{"compound": "NiPd", "space_group": "P-3m1", "method": "EAM (force field)", "B0 [GPa]": 157}
{"compound": "Rh₂Cu₃Al₅", "space_group": "Cm", "method": "MACE-MPA-0 (machine-learned potential)", "B0 [GPa]": 130}
{"compound": "ZrSnS₄", "space_group": "Imma", "method": "PET-OMAD-S (machine-learned potential)", "B0 [GPa]": 41}
{"compound": "Hf₃Ta₂WN₆", "space_group": "P6̄", "method": "SevenNet-0 (machine-learned potential)", "B0 [GPa]": 252}
{"compound": "Ga₄Al₃BN₄As₄", "space_group": "P3m1", "method": "PET-OMat-S (machine-learned potential)", "B0 [GPa]": 95}
{"compound": "ordered Si₀.₅Ge₀.₁Sn₀.₄", "space_group": "R3m", "method": "PBE", "B0 [GPa]": 56}
{"compound": "Ti2AuCu", "space_group": "P4mm", "method": "PET-OMAD-S (machine-learned potential)", "B0 [GPa]": 141}
{"compound": "ordered In₀.₅Al₀.₅N", "space_group": "Pmn2₁", "method": "PBE", "B0 [GPa]": 152}
{"compound": "CsRbCu2O4", "space_group": "Amm2", "method": "PBEsol", "B0 [GPa]": 35}
{"compound": "Ag₄CaCdN₂I₂", "space_group": "I4/mmm", "method": "PBEsol", "B0 [GPa]": 81}
{"compound": "Cd₄ZnSe₄S", "space_group": "Cm", "method": "PET-OMAD-S (machine-learned potential)", "B0 [GPa]": 54}
{"compound": "zinc-blende AlP", "expt.": "bulk modulus 95 GPa", "method": "GFN1-xTB (tight binding)", "B0 [GPa]": 66}